Computed values

Crystal; Case; Theory; Remark; Result
SiOC(CH3)(CHC(CH3)(O)) adsorbed on the Mo(111) surface; -; rev-vdW-DF2; this method missed its lab check; formation energy relative to CH4(g), H2O(g), SiH4(g) and H2(g) 1.11 eV
the reaction Al(C2H5)2* + CuCl* → Al(C2H5)2Cl* + Cu* on Al-terminated θ-CuAl2(001); -; r2SCAN+rVV10//rev-vdW-DF2; the same calculation in rev-vdW-DF2 missed its lab check; energy barrier measured from the isolated adsorbed reactants 0.61 eV
splitting of SiCl2N(CH3)2* into N(CH3)2* and SiCl2* on the silicon-terminated (021) face of ZrSi2 (c the shortest axis, b the longest); -; rev-vdW-DF2; this method missed its lab check; ETS − EIS, with the adsorbed reactant as initial state 0.55 eV
gas-phase dissociative electron attachment e⁻ + iPr-fmd → (CH3)2CHNCHN + iPr⁻; parent molecule: the neutral radical of the N,N'-diisopropylformamidinato ligand; PBE0-D3(BJ)//ωB97X-D3(BJ); not checked against measurements; thermodynamic energy threshold E_thr at 0 K 3.55 eV